Calculated properties

formula & system & functional & separation of the boron and chlorine atoms between which the reaction forms a bond [Å] & Mayer bond order of the new B–Cl bond made by the reaction \\
\hline
TS of the ligand exchange WCl6(g) + BH3(g) → WHCl5(g) + BH2Cl(g) & singlet channel, step 1 out of 2 & ωB97X-V & 2.09 & 0.52 \\